Simulation summary

We ran r2SCAN+rVV10 on chromium disulfide (space group C2/m) and found that its net magnetic moment μ is 0.00 μ_B/atom. When Fe3GaO6 (space group Pna2_1) is calculated with r2SCAN, the net magnetic moment μ is 0.50 μ_B/atom. When Pt2Zr3 (space group I4/mmm) is calculated with r2SCAN, the net magnetic moment μ is 0.00 μ_B/atom. We ran r2SCANh on Ba2Sm2ZnNiMnFeO10 (space group P-4m2) (remark: 4f moments left out) and found that its net magnetic moment μ is 0.00 μ_B/atom. When Ba3H4 (space group P63/mcm) is calculated with r2SCAN (remark: the magnetic order is undecided), the net magnetic moment μ is 0.22 μ_B/atom. We ran r2SCAN+U on Ti5V6O16 (space group R-3m) (remark: the magnetic order is undecided) and found that its net magnetic moment μ is 0.15 μ_B/atom. When NbFeC (space group P4/nmm) is calculated with r2SCAN, the net magnetic moment μ is 0.00 μ_B/atom. When AlInO5Sn (space group Pbam) is calculated with r2SCAN+rVV10, the net magnetic moment μ is 0.00 μ_B/atom. We ran r2SCAN on Cu4MoO5 (space group P42_12) and found that its net magnetic moment μ is 0.00 μ_B/atom. When F4PtTi (space group Pmma) is calculated with r2SCAN+U, the net magnetic moment μ is 0.10 μ_B/atom. When SrScZrN3 (space group P4/nmm) is calculated with r2SCAN, the net magnetic moment μ is 0.00 μ_B/atom. When BaSi2Zr4 (space group Pbcm) is calculated with r2SCAN (remark: the magnetic order is undecided), the net magnetic moment μ is 0.07 μ_B/atom.